PBEsol run on (101)-oriented alpha-cristobalite SiO2 with 4.9 Q3 Si-OH surface sites per nm², band of the Si-O stretch of O bonded to Hf and Si (mixed with the Hf-O stretch of O bonded to Hf and Si; one mode per cell) at the reacting site after the step O-SiMe3* + HfCl4 → O-HfCl3* + SiMe3Cl (earlier: SiMe3(NMe2) binds at O-H and loses NMe2 as HNMe2), 1.6 nm² surface cell (remark: the product may have lower forms) finished: mean length of the stretching bonds = 1.629 Å